amorphous In-Ga-Zn oxide (In:Ga:Zn = 4:2:3), Ga atom (bonded to 4 O; 2.71 Å from the defect) at an O vacancy holding one H (charge -1; as H on metal; the missing O was bonded to 1 In, 1 Ga and 2 Zn; nearest metals Zn at 1.6 Å, In at 2.0 Å, In at 2.2 Å, Zn at 2.3 Å and Ga at 3.0 Å)
functional: HSE06 on r2SCAN geometries
remark: such values missed their lab check; a learned potential made the glass; it may ionize in a larger cell; metals trap two of the electrons, and in HSE06 such forms are almost never as stable as charge +1
⁷¹Ga quadrupolar coupling constant C_Q: 21.0 MHz

an O vacancy near the interface of amorphous SiO2 on amorphous InGaZnO4, 6.3 Å into the amorphous InGaZnO4 from interface 2
functional: TASK
remark: one site in one model; shallow levels aren't counted; a lower structure may be missing
stable charge state at the a-InGaZnO4 VBM: 2 e
q at E_F = E_CBM of amorphous InGaZnO4: 0.00 e

a-InGaZnO (In:Ga:Zn = 3:1:2), In atom (bonded to 5 O; 2.33 Å from the defect) at an O vacancy (charge +2; the missing O was bonded to 3 In and 1 Zn; nearest metals Zn at 1.9 Å, In at 2.3 Å, In at 2.4 Å, In at 2.6 Å and In at 3.4 Å)
functional: DFT (r2SCAN)
remark: not checked against measurements; a learned potential made the glass; includes a lasting rearrangement of the glass; without the cell's charged background, about 0.2 eV higher per unit of positive charge; with the core hole its sign may differ
initial-state In 1s core-level binding energy shift relative to the In average in the defect-free film: 0.04 eV
initial-state ΔBE(In 1s) vs. the same atom without the defect: 0.09 eV

W substituting for Si at the coincidence interface of tetragonal WSi2(110) with Ta-terminated WC-type TaN(0001), substituting for Si 1.0 Å from the interface plane, one antisite atom per 0.71 nm², matched at 4:9 surface cells, rotated by 0.2°, TaN strained by 3.1% and 2.3%
functional: DFT (r2SCAN)
remark: not checked against measurements; an idealized interface, with no sites tried inside the TaN
E_seg relative to a substitutional site in bulk WSi2 (negative if bound): -3.15 eV

the gas-phase ion-pair formation e⁻ + NCl2Br → NClBr⁺ + Cl⁻ + e⁻
functional: PBE0-D3(BJ)//ωB97X-D3(BJ)
remark: not checked against measurements
thermochemical threshold at 0 K: 7.77 eV

cubic Sc2O3 (Ia-3), F on O's site next to interstitial H, charge 0, atom: F with 4 Sc at 2.16 to 2.47 Å and 5 O at 2.68 to 2.76 Å, part of the defect
functional: PBEsol ΔSCF on r2SCAN geometries
remark: such values missed their lab check, which had only other elements
F 1s binding energy minus that of fluorine substituting for oxygen in charge state +1: -0.50 eV

bare Ru(0001), tetrakis(dimethylamido)hafnium adsorbed on a full inhibitor layer of hexafluoroacetylacetone (enol) (bound by Hhfac → C5HO2F6* + ½ H2; 2.5 per nm²), less one molecule per cell,, 1.57 nm² cell, gas at 10 Pa
functional: transition-state theory on rev-vdW-DF2//r2SCAN+rVV10
remark: not checked against measurements; with estimated vibrations
lg θ_eq for molecular adsorption at 250 °C, with no reactions considered: -5.6

a-InGaZnO (In:Ga:Zn = 4:1:1), O atom (bonded to 2 In and 2 Zn; 2.66 Å from the defect) at an O vacancy holding one H (charge +1; as H on metal; the missing O was bonded to 2 In, 1 Ga and 1 Zn; nearest metals Ga at 2.0 Å, Zn at 2.2 Å, In at 2.4 Å, In at 2.6 Å and In at 2.8 Å)
functional: DFT (r2SCAN)
remark: such values missed their lab check; a learned potential made the glass
C_Q (e²qQ/h) of ¹⁷O: 2.97 MHz
EFG asymmetry parameter η: 0.70